DFT results

compound & system & theory & remark & bulk modulus (Voigt–Reuss–Hill average) [GPa] & Hill-averaged shear modulus [GPa] \\
\hline
polar orthorhombic (Pca21) Hf0.5Zr0.5O2 with Ce on 12.5% of the cation sites & stress-free, one quasi-random Hf14Zr14Ce4O64 cell & LDA & not checked against measurements & 228 & 104 \\
Y–Sc co-doped polar o-phase ZrO2 (Pca2_1) with Y on 6.25% and Sc on 6.25% of cation sites, compensated by vacancies on 3.12% of O sites & cell and ions relaxed to zero stress, single Zr28Y2Sc2O62 SQS cell & PBEsol & not checked against measurements; a more distorted form of the stress-free polar phase is lower & 202 & 86 \\
Pca2₁ Hf0.5Zr0.5O2 with 12.5% Al on cation sites and 6.25% F on anion sites & cell and ions relaxed to zero stress, single Hf14Zr14Al4O60F4 SQS cell & r2SCAN+rVV10 & not checked against measurements; a more distorted form of the stress-free polar phase is lower; uncertain, as one strain is very soft & 184 & 88 \\
polar orthorhombic (Pca21) HfO2 with Y on 12.5% of the cation sites and Nb on 12.5% of the cation sites & cell and ions relaxed to zero stress, single Hf24Y4Nb4O64 SQS cell & LDA & not checked against measurements & 221 & 111 \\
Pca2₁ Hf0.5Zr0.5O2 with 3.12% Ta on cation sites and 1.56% N on anion sites & cell and ions relaxed to zero stress, single Zr16Hf15TaO63N SQS cell & r2SCAN & not checked against measurements & 213 & 112 \\